DFT results

tetragonal InLiO$_{2}$ (I4$_{1}$/amd), -3.6% biaxial (001) strain at constant perpendicular cell length by DFT-PBEsol (remark: without LO-TO splitting) => maximum zone-center phonon frequency (no LO-TO splitting) 659 cm-1
rhombohedral Ga$_{2}$Al$_{3}$P$_{4}$As (R3m) by DFT-PBE => E$_{form}$ -0.53 eV/atom